Calculated properties

formula & space group & system & method & calculated electronic band gap [eV] \\
\hline
Hf₂BaSrO₆ & P4/mmm, No. 123 & - & PBE & 3.8 \\
InScO₃ & P3m1, No. 156 & (1,1) superlattice & HSE06 & 3.6 \\